DFT results

| formula | case | theory | remark | cell length a [Å] | b lattice parameter [Å] | cell length c [Å] | average nearest-neighbor distance at the 2-coordinate dopant site [Å] | relative change in volume per atom [%] |
|---|---|---|---|---|---|---|---|---|
| orthorhombic potassium niobium oxide | S<sub>O</sub> (5-fold site), doped with 8.33% sulfur | r2SCAN | doubtful: the cells may differ in a second way, such as a distortion that only some of them made, so their differences needn't come from the stated change | 4.513 | 5.605 | 5.610 | 2.461 | 9.032 |